compound, symmetry, system, method, remark, substitution energy E_sub [eV]
PdNi, R-3m, "Zn substituting for Ni, 1 in 16", PET-OMat-S (machine-learned potential), -, -1.04
TiVGe₄, "F222, #22", "Mn(V), substituted fraction x = 1/6", r2SCAN+rVV10, doubtful: it includes the strain energy of another functional's geometry, 0.81
ordered Ga₀.₈₇₅Al₀.₁₂₅N, "Cm, #8", "Si(N) (site 2 of 6), substituted fraction x = 1/24", LDA, doubtful: it includes the strain energy of another functional's geometry, 6.17
ordered Ba₀.₅Sr₀.₅Ga₁.₅Al₀.₅, "P3m1, #156", "Na(Sr), substituted fraction x = 1/4", GGA-PBEsol, -, 1.44
NbMoS₂Se₂, "P6̄m2, #187", "Sb(Se), substituted fraction x = 1/8", PBE+D3(BJ), -, 1.26
Mg₂HfSiAs₄, "I4̄, #82", "In(Si), substituted fraction x = 1/4", GGA-PBEsol, -, 0.79
NbC, "I4/mmm, #139", "Ti(Nb), (001)-oriented, in-plane biaxial strain of -0.8%, 1 of 16 sites doped", GGA-PBEsol, -, -0.72
Mo2S3Se, P-3m1, "Te substituting for Se, 1 in 6", MACE-MPA-0+D3(BJ) (machine-learned potential), -, 0.87
Ga7As4Sb3, R3, "Se substituting for As (site 2 of 2), 1 in 8", GGA-PBE, doubtful, -0.16
HfNbCN, P3m1, "H substituting for N, 1 in 9", GGA-PBE, doubtful: it includes the strain energy of another functional's geometry, 2.39
FeCoNi₂B₄, "Pm, #6", "Mn(Fe), substituted fraction x = 1/4", LDA, -, 0.10
alpha-AgGaO₂, "R3̄m, #166", "S(O), substituted fraction x = 1/14", PBEsol+D3(BJ), doubtful: it includes the strain energy of another functional's geometry, 2.60
NbWSe₄, "P6̄m2, #187", "As(Se) (next to 3 Nb), substituted fraction x = 1/16", vdW-DF2, doubtful: it includes the strain energy of another functional's geometry, 1.60
C, Fd-3m, "O substituting for C, 1 in 54", LDA, doubtful: it includes the strain energy of another functional's geometry, 5.08
wolframite-type MnMoO₄, "P2/c, #13", "Fe(Mn), substituted fraction x = 1/4", GGA-PBEsol, not the ground state, 1.10
calcite-type InBO₃, -, "Si(B), substituted fraction x = 1/8", PET-OMat-S (machine-learned potential), -, 1.42
CoNi₃Si₈, "Pmmm, #47", "Sn(Si) (next to 1 Co and 3 Ni), substituted fraction x = 1/16", optB88-vdW, doubtful: it includes the strain energy of another functional's geometry, 1.16
LiScS₂, "R3̄m, #166", "P(S), substituted fraction x = 1/14", GGA-PBE, -, 3.03
ordered In₀.₅Ga₀.₅Se₀.₅Te₀.₅, "P3m1, #156", "Sb(Te) (next to 3 Ga), substituted fraction x = 1/8", vdW-DF-C09, doubtful: it includes the strain energy of another functional's geometry, 1.06
Bi₂Sb₄Te₉, "P1, #1", "Br(Te) (site 3 of 9), substituted fraction x = 1/18", LDA, doubtful: it includes the strain energy of another functional's geometry, -0.55
PbCdTe₂, "R3̄m, #166", "Bi(Te), substituted fraction x = 1/14", GGA-PBEsol, -, 1.09
LiAlS₂, "P3m1, #156", "Cd(Al), substituted fraction x = 1/9", PBE+D3(BJ), doubtful: it includes the strain energy of another functional's geometry, 1.62
In₅AlN₆, "P3m1, #156", "Si(N) (site 1 of 6), substituted fraction x = 1/18", vdW-DF2, doubtful: it includes the strain energy of another functional's geometry, 3.08
ordered Ta₀.₅Nb₀.₅C, "P1, #1", "Ti(Nb) (site 2 of 3), substituted fraction x = 1/6", revPBE, doubtful: it includes the strain energy of another functional's geometry, -0.79